DFT-LDA predicts that ReO3-type CaZrF6(001) surface (film thickness 8.5 Å) has an EA of 3.02 eV. DFT (PBEsol) gives a Tl_Al center (next to 10 Al and 2 Si) in tetragonal Al8Si (I4/mmm) (1 out of 64) a substitution energy of 1.27 eV. PET-OMat-S (machine-learned potential) predicts that orthorhombic Mg3CdHf4Bi4 (Amm2) has a volume of 25.0 Å3/atom. r2SCAN meta-GGA predicts that a neutral V_C center (site 1 of 4) in monoclinic Hf2Ti6C5 (Cm) (26-atom supercell) has a mean outward relaxation of the nearest neighbours around the defect of 0.053 Å and a greatest distance moved by any host atom of 0.087 Å. DFT (PBEsol) predicts that a W_Cu center in cubic TiCu2Al (Fm-3m) (1 out of 16) has a near-Fermi-level density of states (DOS, window half-width ≈ 0.4 eV) of 0.456 states/eV per atom. HSE06 hybrid DFT gives cubic Ni6BSn2 (Fm-3m) a near-Fermi-level density of states (DOS, window half-width ≈ 0.2 eV) of 0.397 states/eV per atom. DFT (PBEsol) predicts that hexagonal MgZrAl (P-62m) has a compression modulus of 86 GPa. DFT (PBEsol) gives In6AsSb5 (Amm2) a heat of formation of -0.02 eV atom⁻¹. r2SCAN meta-GGA gives tetragonal Sr2Ag2NiO2Se2 (I4/mmm) a heat of formation of -1.49 eV atom⁻¹. r2SCAN meta-GGA predicts that a neutral V_Al center (site 4 of 5) in tetragonal ordered SrGa0.5Al3.5 (P-4m2) (40-atom supercell) has a mean outward relaxation of the nearest neighbours around the defect of -0.149 Å and a greatest distance moved by any host atom of 0.158 Å. vdW-DF3-opt2 gives tetragonal YPdBi2 (P4/nmm) (remark: doubtful: it includes the strain energy of another functional's geometry) a heat of formation of -0.66 eV atom⁻¹. r2SCAN meta-GGA gives tetragonal Fe2AlSi(110) surface (P4/mmm) (film thickness 15.7 Å) an average distance from each atom to its closest neighbor of 2.364 Å, a film thickness measured between the outermost atomic centers of 14.00 Å and a minimum nearest-neighbour distance of 2.274 Å. BEEF-vdW predicts that tetragonal Co2Ni(001) surface (I41/amd) (film thickness 15.5 Å) has a work function φ of 4.83 eV. HSE06 hybrid DFT gives a Ta_Y center in CsCl-type YAl (1 out of 16) (remark: doubtful: it includes the strain energy of another functional's geometry) a substitution energy of 2.33 eV. GW (G₀W₀@r²SCAN) predicts that orthorhombic Cd4HgS3Se2 (Imm2) has a theoretical smallest valence-to-conduction band gap at the same k-point of 1.370 eV. DFT (PBEsol) predicts that hexagonal Ca3As2P (P-62m) has a near-Fermi-level density of states (DOS, window half-width ≈ 0.4 eV) of 0.114 states/eV per atom. DFT-LDA predicts that the (100) surface of Sr5O4 (I4/m) (8.2 Å film) has a theoretical band gap E_g of 0.00 eV. optPBE-vdW predicts that a neutral C_i center in orthorhombic Ti3MoSi4 (Pmmm) (32-atom supercell) has a near-Fermi-level density of states (DOS, window half-width ≈ 0.4 eV) of 0.611 states/eV per atom. MACE-MPA-0 (machine-learned potential) predicts that tetragonal Ti5WMn4 (P4/mmm) has an elastic stiffness c44 of 42.60 GPa, a Poisson's ratio (Hill) of 0.359, an aggregate compressional wave velocity V_P of 5.487 km/s, a v_t (polycrystal) of 2.571 km/s and a Debye temperature from elastic constants of 359.1 K. HSE06 hybrid DFT predicts that the (110) surface of Ti8Nb (I4/mmm) (18.4 Å film) (remark: doubtful: it includes the strain energy of another functional's geometry) has a surface energy σ of 1.86 J/m². r²SCAN+D3(BJ)-ATM predicts that the (100) surface of SnTe5 (P2/m) (21.9 Å film) has a surface energy σ of 0.36 J/m². DFT (PBEsol) gives orthorhombic CsI2Br(010) surface (Pnma) (film thickness 13.1 Å) a theoretical smallest valence-to-conduction band gap at the same k-point of 1.971 eV. DFT-LDA predicts that orthorhombic YSi (Cmcm) has a near-Fermi-level density of states (DOS, window half-width ≈ 0.4 eV) of 0.576 states/eV per atom. HSE06 hybrid DFT gives a Sn_In center (4-fold site) in cubic Pd3In7 (Im-3m) (1 out of 28) (remark: doubtful: it includes the strain energy of another functional's geometry) a substitution energy of 0.14 eV. r²SCAN+rVV10 gives Pt2PdNi4 (R3m) a net magnetization of 0.62 μ_B/atom. PET-OMAD-S (machine-learned potential) gives monoclinic Sc2Ag2Ti2Se7S (Cm) a compression modulus of 68 GPa. r²SCAN+SOC predicts that a Sb_Zr center in AlB2-type ZrB2 (1 out of 8) has a near-Fermi-level density of states (DOS, window half-width ≈ 0.4 eV) of 0.162 states/eV per atom. HSEsol predicts that orthorhombic TiV5(100) surface (Cmmm) (film thickness 8.6 Å) (remark: doubtful: it includes the strain energy of another functional's geometry) has a surface energy σ of 2.53 J/m². DFT (PBEsol) predicts that VW8 (I4/mmm) has a near-Fermi-level density of states (DOS, window half-width ≈ 0.2 eV) of 0.426 states/eV per atom, a Voigt–Reuss–Hill shear modulus of 148.4 GPa, a Young's modulus (Voigt–Reuss–Hill average) of 383.8 GPa, an elastic stiffness c11 of 530.0 GPa, an elastic stiffness c12 of 200.4 GPa and an elastic stiffness c13 of 198.2 GPa. DFT (PBEsol) gives ZrTiMo2Ge2 (Pmn21) a theoretical band gap E_g of 0.00 eV. r2SCAN meta-GGA gives a Nb_Zn center (site 2 of 2) in 4H-ZnS (1 out of 16) a total magnetic moment per cell of 2.938 μB and a largest atomic spin magnetic moment of 1.657 μB. r2SCAN meta-GGA gives a Nb_V center in tetragonal MgV2O4 (I41/amd) (1 out of 8) a near-Fermi-level density of states (DOS, window half-width ≈ 0.4 eV) of 0.321 states/eV per atom, a spin polarization ratio near the Fermi energy of 17.83 %, a total magnetic moment per cell of 2.224 μB and a largest atomic spin magnetic moment of 1.998 μB.